Calculated properties

* Hf$_4$TiZn$_5$ [#123]: r2SCAN unit cell dimension a 3.243 Å, cell parameter along the c axis 16.30 Å, D$_{calc}$ 10.54 g cm⁻³, average nearest-neighbour interatomic distance 2.799 Å, smallest interatomic separation 2.720 Å
* Mg$_3$Y$_3$PtCu$_2$ [#189]: r2SCAN unit cell dimension a 7.348 Å, cell parameter along the c axis 4.124 Å, D$_{calc}$ 5.700 g cm⁻³, average nearest-neighbour interatomic distance 2.843 Å, avg. distance from Mg to its 12 NNs 3.100 Å
* Y$_4$RuNi$_3$ [#123]: r2SCAN unit cell dimension a 3.380 Å, cell parameter along the c axis 13.46 Å
* Ta$_2$MoAlN$_2$ [#11], Zr$_\text{Ta}$ (site 1 of 2), 1 in 8: r2SCAN unit cell dimension a 5.994 Å, cell length b 3.116 Å, cell parameter along the c axis 7.936 Å, average bond length at the dopant site (5 nearest neighbors) 2.245 Å, volume change per atom 0.885 %
* MgY$_2$ [#123], Zr$_\text{Y}$ (13-fold site), 1 in 16: r2SCAN unit cell dimension a 3.684 Å, cell parameter along the c axis 12.91 Å, average bond length at the dopant site (13 nearest neighbors) 3.495 Å, volume change per atom -1.850 %
* CdZn$_3$S$_2$Se$_2$ [#160]: r2SCAN unit cell dimension a 3.988 Å, cell parameter along the c axis 39.28 Å
* MgNi$_2$Al [#225]: r2SCAN unit cell dimension a 5.856 Å, D$_{calc}$ 5.580 g cm⁻³, average nearest-neighbour interatomic distance 2.536 Å, smallest interatomic separation 2.536 Å
* SnGe$_2$Si$_5$ [#38]: r2SCAN unit cell dimension a 3.972 Å, cell length b 7.987 Å, cell parameter along the c axis 11.29 Å
* Zr$_3$Ir$_4$ [#148]: r2SCAN unit cell dimension a 12.30 Å, cell parameter along the c axis 5.576 Å
* CdSn$_7$O$_8$ [#38]: r2SCAN+D3(BJ) unit cell dimension a 3.773 Å, cell length b 7.636 Å, cell parameter along the c axis 18.98 Å
* Sc$_4$Se$_3$S [#65], Cl$_\text{Se}$ (site 2 of 2), 1 in 12: r2SCAN unit cell dimension a 7.666 Å, cell length b 10.80 Å, cell parameter along the c axis 3.800 Å, average bond length at the dopant site (6 nearest neighbors) 2.787 Å, volume change per atom -0.292 %
* Pd5Cu2Sb [Fmmm]: r2SCAN unit cell dimension a 9.237 Å, cell length b 9.237 Å, cell parameter along the c axis 11.31 Å
* Ba$_3$Y$_2$O$_6$ [#139]: r2SCAN unit cell dimension a 4.374 Å, cell parameter along the c axis 21.47 Å, D$_{calc}$ 5.546 g cm⁻³, average nearest-neighbour interatomic distance 2.293 Å, smallest interatomic separation 2.120 Å
* SnH$_2$F$_2$ [#4], In$_\text{Sn}$, 1 in 6: rVV10 unit cell dimension a 5.250 Å, cell length b 5.218 Å, cell parameter along the c axis 5.674 Å, average bond length at the dopant site (4 nearest neighbors) 2.196 Å, volume change per atom -1.101 %
* Ti$_5$Si [#65]: r2SCAN unit cell dimension a 3.907 Å, cell length b 12.97 Å, cell parameter along the c axis 3.817 Å, D$_{calc}$ 4.592 g cm⁻³, average nearest-neighbour interatomic distance 2.733 Å, smallest interatomic separation 2.731 Å
* Sr2BiF2 [I4/mmm]: r2SCAN unit cell dimension a 4.068 Å, cell parameter along the c axis 14.39 Å, D$_{calc}$ 5.888 g cm⁻³, average nearest-neighbour interatomic distance 2.701 Å, smallest interatomic separation 2.472 Å
* Sn2GeSi11 [Cm]: r2SCAN unit cell dimension a 6.875 Å, cell length b 3.968 Å, cell parameter along the c axis 22.90 Å
* wurtzite ZnO [P63mc], Sb substituting for Zn, 1 in 18: r2SCAN unit cell dimension a 3.245 Å, cell parameter along the c axis 5.351 Å, average bond length at the dopant site (4 nearest neighbors) 2.172 Å, volume change per atom 3.313 %
* ScInN2 [Pm]: r2SCAN unit cell dimension a 5.629 Å, cell length b 3.258 Å, cell parameter along the c axis 7.904 Å
* L12 FePd$_3$: r2SCAN unit cell dimension a 3.860 Å [observed: a = 3.84 Å (L1_2 (AuCu3 type))]
* Sc2HfIr9 [P4/mmm], Cu substituting for Ir (site 1 of 4), 1 in 18: r2SCAN unit cell dimension a 3.925 Å, cell parameter along the c axis 11.73 Å, average bond length at the dopant site (12 nearest neighbors) 2.754 Å, volume change per atom -0.541 %
* La$_2$Rh$_3$Ge [#166], As$_\text{Ge}$, 1 in 4: r2SCAN unit cell dimension a 5.718 Å, cell parameter along the c axis 12.05 Å, average bond length at the dopant site (6 nearest neighbors) 2.616 Å, volume change per atom -0.091 %
* YAg2Si2 [I4/mmm], Sr substituting for Y, 1 in 5: r2SCAN unit cell dimension a 4.172 Å, cell parameter along the c axis 10.75 Å, average bond length at the dopant site (16 nearest neighbors) 3.304 Å, volume change per atom 1.787 %
* Al$_7$P$_3$As$_3$Sb [#44]: r2SCAN unit cell dimension a 4.004 Å, cell length b 4.004 Å, cell parameter along the c axis 39.62 Å